Calculations on gaseous Co2(CO)8 (name: dicobalt octacarbonyl) with ωB97M-V//ωB97X-D3(BJ) (remark: spin-contaminated) yield a Co 3d AO contribution to the excess-electron MO (rearranged anion) of 62 %, a C 2s AO contribution to the excess-electron MO (rearranged anion) of 17 %, a C 2p AO contribution to the excess-electron MO (rearranged anion) of 12 %, an O 2p AO contribution to the excess-electron MO (rearranged anion) of 6 % and an RMS radius of the excess-electron orbital in the rearranged anion of 1.7 Å.
Calculations on gaseous Co(OAc)2 (name: bis(acetato)cobalt) with ωB97M-V//ωB97X-D3(BJ) yield a Co 3d AO contribution to the excess-electron MO (rearranged anion) of 64 %, a Co 4s AO contribution to the excess-electron MO (rearranged anion) of 29 %, an O 2p AO contribution to the excess-electron MO (rearranged anion) of 5 % and an RMS radius of the excess-electron orbital in the rearranged anion of 1.3 Å.